| formula | space group | case | method | N(E) within ~0.4 eV of E_F [states/eV per atom] |
|---|---|---|---|---|
| CaPdAg | Imma | - | LAK | 0.332 |
| hexagonal V₅BGe₃ | P6₃/mcm, no. 193 | Cr dopant on a vanadium site (8-fold site), 1 in 20 | hybrid DFT (HSE06) | 0.509 |